DFT-r2SCAN run on ruthenium [P6_3/mmc], decohesion at a (0001) layer of yttrium atoms substituting for ruthenium, yttrium sheet concentration 3.95/nm², equivalent to 1 in every 4 primitive planar cells, neutral supercell, split at an interlayer distance of 2.13 Å and then relaxed, Y on the exposed face finished: net Bader charge of yttrium = 1.54 e, closest Y-Ru contact = 2.869 angstrom, height of yttrium relative to the outermost substrate atom = 0.96 angstrom